{"compound": "Mo2S3Se", "space_group": "Pmn21", "system": "sheet, 2 layers", "method": "PBE+D3(BJ)", "remark": "doubtful", "electron affinity [eV]": 4.61}
{"compound": "MnS", "space_group": "I-4m2", "system": "neutral interstitial O atom, 32-atom host supercell, Mn-rich regime", "method": "LDA", "remark": "doubtful: it includes the strain energy of another functional's geometry", "E_form [eV]": -2.16}